PbCdSe₂ (space group R3̄m) | DFT-PBEsol | ΔEf: -0.50 eV/atom
Ge₃Si₃N₈ (space group R3), neutral interstitial hydrogen atom, pure-element reservoirs, 28-atom supercell | PET-OMat-S+D3(BJ) (machine-learned potential) | formation enthalpy: 0.54 eV
SnSi (space group Pmma), (100) surface, 4.2 Å film, hydrogen-capped | DFT-PBE | CBM depth below vacuum: 3.23 eV
NbW2Mo3 (space group Amm2), (010) surface, 9.0 Å film | DFT-PBEsol | density of states within about 0.2 eV of the Fermi energy: 0.757 states/eV per atom